Computed values

According to GGA-PBE, GeC$_4$ [R3m, #160] has a calculated smallest direct gap of 2.051 eV.
At the GGA-PBE level, Cu$_2$MgSiO$_4$ [P-3m1, #164] (at 9 GPa) shows a volume of 10.3 Å³/atom.
According to DFT-LDA, InGaTe$_2$ [P-6m2, #187] has a formation energy of -0.28 eV/atom.
At the rVV10 level, MnSbS$_3$ [R-3, #148] (-0.8% biaxial strain in the (0001) plane) shows a mean electron effective mass of 0.83 m_e.